Computed values

[HSEsol+SOC] TiVMo2N4 [P3m1], (11-20) surface, 7.0 Å film: E_vac − EF = 3.8 eV
[TASK] ScTe₃ [Cmcm, orthorhombic], nanosheet, 1-layer slab (remark: doubtful): E_vac − EF = 4.5 eV
[r2SCAN+SOC] SrRuIrSi₂ [I4̄m2, tetragonal], (100) surface, 12.5 Å thick: E_vac − EF = 4.0 eV
[LAK] BSi₂As [I4̄2d, tetragonal], (110) surface, 5.4 Å thick: E_vac − EF = 4.6 eV
[HSE06 hybrid DFT] Sc₂Au₂Zn₃, (100) slab, ~9 Å thick, indexed on the ordered crystal's axes, outermost Au replaced by Pt: E_vac − EF = 3.5 eV
[HSE06 hybrid DFT] Mg₂Rh₂Zn [P4/mbm, tetragonal], (100) surface, 12.9 Å thick: E_vac − EF = 3.9 eV
[r2SCAN meta-GGA] Ca₂Zn₃ [Immm, orthorhombic], (100) surface, 6.6 Å thick: E_vac − EF = 3.0 eV
[DFT-LDA] Sc₃AsS₂ [P3̄m1, trigonal], (101̄0) surface, 9.6 Å thick: E_vac − EF = 3.8 eV
[r2SCAN+SOC] Ti₄IrAu [P4/mmm, tetragonal], (101) surface, 11.6 Å thick: E_vac − EF = 3.2 eV
[BEEF-vdW] Ir₃Co [R3̄m, rhombohedral], (112̄0) surface, 8.0 Å thick: E_vac − EF = 5.0 eV
[DFT-LDA] LaScPd₂ [P4/mmm, tetragonal], (110) surface, 7.2 Å thick: E_vac − EF = 3.3 eV
[HSE06 hybrid DFT] Zr₂PtSi₂Ge, (100) slab, slab thickness of about 8 Å, surface indexed in the ordered cell (remark: doubtful: this k-mesh is coarse for a metal): E_vac − EF = 4.1 eV